Computed values

Crystal & Symmetry & Case & Functional & Result \\
\hline
La₃LuS₄F₄ & Imm2 & - & r2SCAN-L & cell volume per atom 18.5 Å³ per atom \\
Ta₁₀NiPt & C2/m & - & MACE-MPA-0 (machine-learned potential) & θD^el 245.8 K \\
AsNO & Cc & - & PBEsol & Γ-point frequency of the computational cell's topmost phonon branch 972.2 cm-1 \\
Rb₂PdH₆ & Fm3̄m & - & LDA & electron effective mass 0.68 m_0 \\
NSe₂O & P1̄ & 2 GPa & HSE06+D3(BJ) & minimum optical phonon frequency ω_min at the Γ point (imaginary modes negative) 44.14 cm-1 \\
CsScCdCl₆ & P312 & - & r2SCAN & E_f -2.09 eV atom⁻¹ \\
ordered Hf₀.₅Ti₀.₅Ge & R3̄m & - & PET-MAD-S 1.6 (machine-learned potential) & bulk modulus B 116 GPa \\
LiBa₄AgC₂O₁₀ & I4̄2m & - & PBEsol & static relative permittivity 16.7 \\